PBE run on PtNi3Pb2Si2 (space group #6) finished: average distance from the Pb site to its 8 nearest neighbors = 2.940 angstrom
PBE run on Pb2YInTe5 (space group P21) finished: average distance from the Pb site to its 8 nearest neighbors = 3.637 angstrom